| Formula | Case | Functional | Remark | Result |
|---|---|---|---|---|
| N_O point defect in a-Al2O3 sandwiched by Mo(110) contacts | in a-Al2O3, 9.0 Å from the outermost atomic plane of the electrode at interface 1, coordinated by 3 Al, 8.9×10¹³ cm⁻² | LAK | one site in one model; the defect moves or rebonds away from this site | number of electrons the electrode gains from the defect, from Bader analysis -0.10; net atomic charge of N from Bader analysis -2.42 e |
| oxygen vacancy in a stack of (010)-oriented monoclinic HfO2 between two TiN(001) electrodes | interface #2, 4.4 Å from the electrode's outermost atomic layer, in the monoclinic phase of HfO2, CN = 4 (Hf), 9.4×10¹³/cm² | r2SCAN | one site in one model | number of electrons the electrode gains from the defect, from Bader analysis 0.00; shortest distance across the vacancy, Hf-Hf 3.08 Å |
| La on Zr's site in a stack of monoclinic ZrO2(010) between TiN(001) electrodes | 2.7 Å from the electrode's outer plane at interface 1, at a site bonded to 1 N + 6 O, 9.2×10¹³ per cm² | PBEsol | one site in one model | number of electrons the electrode gains from the defect, from Bader analysis -0.42; net atomic charge of La from Bader analysis 2.09 e |
| N replacing O in the TaN(001) / a-HfO2 / TaN(001) stack | in a-HfO2, 8.2 Å from the outermost atomic plane of the electrode at interface 1, coordinated by 3 Hf, 8.0×10¹³ cm⁻² | r2SCAN | one site in one model | number of electrons the electrode gains from the defect, from Bader analysis -0.07; net atomic charge of N from Bader analysis -1.64 e; d(N–Hf), shortest bond of the N atom 1.97 Å |
| interstitial O in a stack of amorphous HfO2 between W(110) electrodes with 6.2 more O per nm² | N = 8.8×10¹³ cm⁻², 1.3 Å from the electrode's outermost plane at interface 1 | PBEsol | one site in one model | number of electrons the electrode gains from the defect, from Bader analysis -0.94; net atomic charge of O from Bader analysis -1.09 e |
| Al_Zr defect in a TiN(111)/orthorhombic Hf0.5Zr0.5O2/TiN(111) capacitor | 2.8 Å from the electrode surface plane at interface 1, coordinated by 6 O, 6.3×10¹³ cm⁻² | LAK | one site in one model | number of electrons the electrode gains from the defect, from Bader analysis -0.28; net atomic charge of Al from Bader analysis 1.51 e |